Computed values

We ran r2SCAN+rVV10 on SrAl2Se4 (space group Cccm) and found that its E_form is -1.47 eV per atom.

We ran r²SCAN on La2ZnO2 (space group I4/mmm) and found that its E_form is -2.49 eV per atom.

We ran HSE on AgScW2O8 (space group C2/m) and found that its E_form is -2.20 eV per atom.

We ran r²SCAN on MgAlBO4 (space group Pnma) and found that its E_form is -3.03 eV per atom.